Ti3Zn2O8 (110) surface [P21/c, no. 14]
functional: r2SCAN
valence band maximum below the vacuum level: 7.43 eV

copper(II) thiocyanate (Cu(SCN)2) [P-1, no. 2], (001) surface
functional: r²SCAN+rVV10
valence band maximum below the vacuum level: 6.30 eV

Al2AgSbSe2 (001) surface [I-4m2, no. 119]
functional: r²SCAN+rVV10
valence band maximum below the vacuum level: 5.10 eV

Cd2MnO4 [Pbam], (111) surface
functional: r²SCAN+U
valence band maximum below the vacuum level: 5.44 eV

bismuth uranate (Bi2UO6) [P-3m1, no. 164], (01-11) surface
functional: r2SCAN
valence band maximum below the vacuum level: 6.14 eV

manganese(II) oxide (MnO) [F-43m, no. 216], (100) surface
functional: r²SCAN+U
valence band maximum below the vacuum level: 4.50 eV

FeYSiO5 (100) surface [C2/c, no. 15]
functional: r2SCAN
valence band maximum below the vacuum level: 5.70 eV

MgLa2GeO6 (112) surface [P21/c, no. 14]
functional: r2SCAN
valence band maximum below the vacuum level: 6.36 eV

Mn3Cs2S4 (001) surface [Ibam, no. 72]
functional: r2SCAN
valence band maximum below the vacuum level: 1.92 eV

chalcopyrite zinc tin arsenide (110) surface
functional: r²SCAN+rVV10
valence band maximum below the vacuum level: 5.08 eV

Bi3SbTe6 (10-2) surface [P21/m, no. 11]
functional: r²SCAN+rVV10
valence band maximum below the vacuum level: 5.09 eV

Hg2AuGaTe4 [I-42m], (001) surface
functional: r²SCAN+rVV10
valence band maximum below the vacuum level: 4.94 eV

AlClF4 (101) surface [P21/c, no. 14]
functional: r2SCAN
valence band maximum below the vacuum level: 8.49 eV

Zn2CdTeSe2 (010) surface [Cc, no. 9]
functional: r²SCAN+rVV10
valence band maximum below the vacuum level: 5.69 eV

K2HgZnH4 [I-42m], (101) surface
functional: r2SCAN
valence band maximum below the vacuum level: 4.68 eV

CuBS2 (0001) surface [P63/m, no. 176]
functional: r2SCAN
valence band maximum below the vacuum level: 5.46 eV

Mn2BeLi5N3S (010) surface [Pc, no. 7]
functional: r2SCAN
valence band maximum below the vacuum level: 2.89 eV

FeCsO2 (110) surface [Ima2, no. 46]
functional: r²SCAN+U
valence band maximum below the vacuum level: 3.11 eV

RuFeMnO6 (0001) surface [P312, no. 149]
functional: r²SCAN+U
valence band maximum below the vacuum level: 7.57 eV

WFeCl6 (011) surface [Pmma, no. 51]
functional: r²SCAN+U+rVV10
valence band maximum below the vacuum level: 7.04 eV

lithium arsenate (Li3AsO4) [Pmn21, no. 31], (010) surface
functional: r2SCAN
valence band maximum below the vacuum level: 6.62 eV

Ti2Sc2O7 (111) surface [C2/m, no. 12]
functional: r2SCAN
valence band maximum below the vacuum level: 6.93 eV

Fe4AgF14 (100) surface [P21/m, no. 11]
functional: r²SCAN+U
valence band maximum below the vacuum level: 8.26 eV

cobalt oxyhydroxide (CoO(OH)) [Pnma, no. 62], (101) surface, treated as non-magnetic
functional: r²SCAN+rVV10
valence band maximum below the vacuum level: 5.21 eV